Calculated properties

We ran r²SCAN on NbWCr2N2 in #129 (+1.5% biaxial strain in the (100) plane) and found that its average volume per atom is 11.1 A^3/atom.